{"formula": "ordered inverse spinel zinc orthostannate", "sg": "P4122", "case": "C interstitial (C_i), dopant-favourable growth limit, μ_C − μ_C(elemental) = 0 eV", "xc": "r2SCAN with HSE06 band edges", "remark": "a lower state may be missing; an unsure finite-size correction; not checked against measurements", "defect formation energy at the valence band maximum (q = +4) [eV]": -4.97, "formation energy (EF = Eg/2) [eV]": 1.57}
{"formula": "luzonite-type Ga3AlAs4", "case": "Sr replacing Al (SrAl), ordered alloy, chemical potentials referenced to the elemental phases", "xc": "HSE06 hybrid DFT", "remark": "not converged with the cell's size; not checked against measurements", "defect formation energy at the valence band maximum (q = +1) [eV]": 1.94}
{"formula": "2H-MoSe2", "sg": "P63/mmc", "case": "interstitial Li, in the growth that favours it most, with chemical potentials relative to the elements of -1.62 eV for Li", "xc": "r2SCAN+rVV10 with HSE06 band edges", "remark": "a lower state may be missing; not checked against measurements", "defect formation energy at the valence band maximum (q = +1) [eV]": 0.02, "formation energy (EF = Eg/2) [eV]": 0.72}
{"formula": "PbZrO3", "sg": "Pbam", "case": "Au on Zr's site, in the growth that favours it most, with chemical potentials relative to the elements of 0 eV for Au and -9.04 eV for Zr", "xc": "r2SCAN with HSE06 band edges", "remark": "not checked against measurements", "defect formation energy at the valence band maximum (q = -4) [eV]": 10.81}
{"formula": "GeSi3", "sg": "P-4m2", "case": "Ce replacing Si (CeSi), an ordered alloy, on the 2g site with 2 Si + 2 Ge neighbours at a mean 2.38 Å, with chemical potentials relative to the elements of 0 eV for Ce and 0 eV for Si", "xc": "r2SCAN with HSE06 band edges", "remark": "not converged with the cell's size; not checked against measurements", "defect formation energy at the valence band maximum (q = +2) [eV]": 2.09, "defect formation energy at the valence band maximum (q = +1) [eV]": 1.69, "defect formation energy at the valence band maximum (q = 0) [eV]": 2.20, "defect formation energy at the valence band maximum (q = -1) [eV]": 2.82, "defect formation energy at the valence band maximum (q = -2) [eV]": 4.26, "formation energy (EF = Eg/2) [eV]": 2.16}
{"formula": "B-tantala", "case": "Co replacing Ta (CoTa), dopant-favourable growth limit, (Δμ_Co, Δμ_Ta) = (-1.77, -8.07) eV with respect to the elements", "xc": "r2SCAN with HSE06 band edges", "remark": "not checked against measurements", "defect formation energy at the valence band maximum (q = -1) [eV]": 4.94, "defect formation energy at the valence band maximum (q = -2) [eV]": 6.61, "defect formation energy at the valence band maximum (q = -3) [eV]": 9.36, "formation energy (EF = Eg/2) [eV]": 1.87}
{"formula": "rock-salt PbSe", "sg": "Fm-3m", "case": "interstitial Mg, in the growth that favours it most, with chemical potentials relative to the elements of -1.61 eV for Mg", "xc": "r2SCAN+rVV10 with HSE06 band edges + a hydrogenic model with r2SCAN's band mass", "remark": "a lower state may be missing; not checked against measurements", "defect formation energy at the valence band maximum (q = +1) [eV]": 1.05, "defect formation energy at the valence band maximum (q = 0) [eV]": 1.77}
{"formula": "rutile germania", "sg": "P42/mnm", "case": "Ag interstitial (Ag_i), dopant-favourable growth limit, μ_Ag − μ_Ag(elemental) = 0 eV", "xc": "r2SCAN with HSE06 band edges + a hydrogenic model with r2SCAN's band mass", "remark": "a lower state may be missing; not checked against measurements", "defect formation energy at the valence band maximum (q = 0) [eV]": 8.50}